First-principles data

vdW-DF run on LiRhIn2 (Fm-3m) finished: theoretical band gap = 0.00 eV